Simulation summary

## Li2GaBO4 [I-4]
r2SCAN results
4s orbital population per Ga atom (occupied states): 0.5
DOS-weighted average of E − E_VBM over occupied Ga 4s states: -5.56 eV
4p orbital population per Ga atom (occupied states): 0.8
DOS-weighted average of E − E_VBM over occupied Ga 4p states: -3.40 eV
2p orbital population per B atom (occupied states): 1.0
DOS-weighted average of E − E_VBM over occupied B 2p states: -4.43 eV

## BaRhSnGe [No. 129]
r2SCAN results
5p orbital population per Sn atom (occupied states): 2.9
EF-referenced center of mass of the occupied Sn 5p partial DOS: -2.32 eV
4s orbital population per Ge atom (occupied states): 1.6
EF-referenced center of mass of the occupied Ge 4s partial DOS: -8.83 eV
4p orbital population per Ge atom (occupied states): 3.1
EF-referenced center of mass of the occupied Ge 4p partial DOS: -2.99 eV

## C6H8N10O11 [P-1]
r2SCAN+rVV10 results
2p orbital population per C atom (occupied states): 2.3
DOS-weighted average of E − E_VBM over occupied C 2p states: -5.57 eV
1s orbital population per H atom (occupied states): 0.4
DOS-weighted average of E − E_VBM over occupied H 1s states: -7.45 eV
2p orbital population per O atom (occupied states): 4.3
DOS-weighted average of E − E_VBM over occupied O 2p states: -3.61 eV

## SrIrGe [No. 194]
r2SCAN results
5d orbital population per Ir atom (occupied states): 8.3
EF-referenced center of mass of the occupied Ir 5d partial DOS: -2.55 eV
4s orbital population per Ge atom (occupied states): 1.6
EF-referenced center of mass of the occupied Ge 4s partial DOS: -9.13 eV
4p orbital population per Ge atom (occupied states): 3.1
EF-referenced center of mass of the occupied Ge 4p partial DOS: -3.33 eV

## LaIrGe [No. 62]
r2SCAN results
4s orbital population per Ge atom (occupied states): 1.4
EF-referenced center of mass of the occupied Ge 4s partial DOS: -8.98 eV
4p orbital population per Ge atom (occupied states): 2.7
EF-referenced center of mass of the occupied Ge 4p partial DOS: -3.24 eV

## CaY2Sc [No. 160]
r2SCAN results
4d orbital population per Y atom (occupied states): 2.2
EF-referenced center of mass of the occupied Y 4d partial DOS: -0.95 eV
3d orbital population per Sc atom (occupied states): 1.7
EF-referenced center of mass of the occupied Sc 3d partial DOS: -0.82 eV

## Rb2CuTaSe4 [No. 70]
r2SCAN+rVV10 results
4p orbital population per Rb atom (occupied states): 6.0
DOS-weighted average of E − E_VBM over occupied Rb 4p states: -10.77 eV
3d orbital population per Cu atom (occupied states): 9.7
DOS-weighted average of E − E_VBM over occupied Cu 3d states: -1.78 eV
5d orbital population per Ta atom (occupied states): 3.8
4p orbital population per Se atom (occupied states): 4.7

## YNi4In6 [I-42m]
r2SCAN results
5p orbital population per In atom (occupied states): 2.2
EF-referenced center of mass of the occupied In 5p partial DOS: -3.09 eV

## C26H34N4O10 [P-1]
r2SCAN+rVV10 results
2p orbital population per N atom (occupied states): 3.7
DOS-weighted average of E − E_VBM over occupied N 2p states: -6.45 eV

## BaLa3Mg4 [No. 47]
r2SCAN results
5p orbital population per Ba atom (occupied states): 6.0
EF-referenced center of mass of the occupied Ba 5p partial DOS: -13.97 eV
5d orbital population per La atom (occupied states): 2.8
EF-referenced center of mass of the occupied La 5d partial DOS: -1.06 eV
4f orbital population per La atom (occupied states): 0.1
EF-referenced center of mass of the occupied La 4f partial DOS: -0.57 eV

## TiTaO4 [Pc]
r2SCAN+U results
3d orbital population per Ti atom (occupied states): 2.1
DOS-weighted average of E − E_VBM over occupied Ti 3d states: -3.28 eV
5d orbital population per Ta atom (occupied states): 2.3
DOS-weighted average of E − E_VBM over occupied Ta 5d states: -6.29 eV
2p orbital population per O atom (occupied states): 4.9
DOS-weighted average of E − E_VBM over occupied O 2p states: -4.98 eV

## C16H19BrN2O [No. 2]
r2SCAN+rVV10 results
2p orbital population per C atom (occupied states): 2.8
DOS-weighted average of E − E_VBM over occupied C 2p states: -5.06 eV
1s orbital population per H atom (occupied states): 0.7
DOS-weighted average of E − E_VBM over occupied H 1s states: -5.31 eV
2p orbital population per O atom (occupied states): 4.7
DOS-weighted average of E − E_VBM over occupied O 2p states: -2.98 eV

## SrEuTe2 [R-3m]
r2SCAN+rVV10 results
5d orbital population per Eu atom (occupied states): 1.4
4f orbital population per Eu atom (occupied states): 7.0
EF-referenced center of mass of the occupied Eu 4f partial DOS: -0.19 eV
5s orbital population per Te atom (occupied states): 1.7
EF-referenced center of mass of the occupied Te 5s partial DOS: -11.54 eV
5p orbital population per Te atom (occupied states): 5.0

## HfAu3 [Pmmn]
r2SCAN results
5d orbital population per Hf atom (occupied states): 3.1
EF-referenced center of mass of the occupied Hf 5d partial DOS: -3.33 eV
5d orbital population per Au atom (occupied states): 9.6
EF-referenced center of mass of the occupied Au 5d partial DOS: -5.19 eV

## ZrCoRhSn [No. 216]
r2SCAN results
4d orbital population per Zr atom (occupied states): 3.1
EF-referenced center of mass of the occupied Zr 4d partial DOS: -2.91 eV
3d orbital population per Co atom (occupied states): 7.8
EF-referenced center of mass of the occupied Co 3d partial DOS: -2.45 eV
4d orbital population per Rh atom (occupied states): 8.4
EF-referenced center of mass of the occupied Rh 4d partial DOS: -3.12 eV

## RhPt2Ge4 [No. 12]
r2SCAN results
4p orbital population per Ge atom (occupied states): 2.6
EF-referenced center of mass of the occupied Ge 4p partial DOS: -3.93 eV